Calculated properties

1. monoclinic tantalum zirconium titanium silicide (Ta2ZrTiSi4) [Pm, monoclinic]: r2SCAN average distance from the Ta site to its 7 nearest neighbors 2.669 Å